Computed values

MnAg₂TeO₆ (P3̄1c, No. 163) by r2SCAN+U => calculated smallest direct band-gap energy Eg,dir 1.06 eV